First-principles data

1. SnPb4Se2Te3 [No. 8], (010) surface plane, 8.9-Å-thick slab: r²SCAN surface energy 0.25 J/m²
2. HgCd4S4Te [No. 44], (100) surface plane, 8.5-Å-thick slab: GGA-PBEsol E_vac − E_CBM 4.42 eV
3. In2TlCsI4 [No. 10], neutral Vac_I (next to 1 Cs, 3 In and 2 Tl), calculated in a cell of 32 atoms: HSE theoretical largest energy gap near the Fermi level 1.581 eV, theoretical E_LUMO − E_HOMO 0.525 eV, total magnetic moment per cell 1 μB, largest on-site spin moment 0.109 μB
4. Ga3AlInSb5 [No. 8]: r2SCANh theoretical band-gap energy 0.90 eV
5. RhIrP4 [No. 7]: v2-sregTM (remark: doubtful) hole effective mass (harmonic mean over directions) 0.337 mₑ
6. MnCoS3 [No. 11], (100) surface plane, 22.6-Å-thick slab: r²SCAN magnetic moment per atom 0.80 Bohr magnetons per atom
7. V8Mo [I4/mmm], (100) surface, 4.5 Å film: HISS (remark: doubtful: it includes the strain energy of another functional's geometry) surface energy 2.85 J/m²
8. Ga6P5As [No. 157], C_P (site 1 of 2), on 1 of 15 sublattice sites: GGA-PBEsol (remark: doubtful) substitution energy E_sub 2.59 eV
9. MnCu3LiSe4 [No. 215]: PBEsol+DMFT maximum PM-phase persistent d-shell moment 3.495 μB, largest instantaneous d-electron local moment 3.700 μB
10. CuRh8 [No. 139]: HSEsol near-Fermi-level density of states (DOS, window half-width ≈ 0.2 eV) 1.102 states/eV per atom
11. Ga2AuMg2 [No. 12], Ag_Mg (9-fold site), on 1 of 12 sublattice sites: r2SCAN+SOC near-Fermi-level density of states (DOS, window half-width ≈ 0.4 eV) 0.277 states/eV per atom
12. TiNb2Hf4C7 [No. 44], N_C (site 3 of 7), on 1 of 14 sublattice sites: r²SCAN lattice parameter a 3.219 Å, b lattice parameter 4.543 Å, c lattice constant 22.51 Å, mean dopant-site bond length (CN = 6) 2.286 Å, relative change in mean atomic volume -0.407 %
13. LiMoS2 [P-1], Cl substituting for S (site 3 of 4), 1 in 24: HSE theoretical largest energy gap near the Fermi level 1.069 eV, theoretical E_LUMO − E_HOMO 0.000 eV
14. Au2RbAsS4 [No. 23], (001) surface plane, 8.6-Å-thick slab: HSE theoretical band-gap energy 2.88 eV
15. AuTeSe [No. 13]: r²SCAN near-Fermi-level density of states (DOS, window half-width ≈ 0.4 eV) 0.303 states/eV per atom
16. BiLuO3 [No. 62], (100) surface plane, 6.1-Å-thick slab: HSE ionization potential (IP) 6.02 eV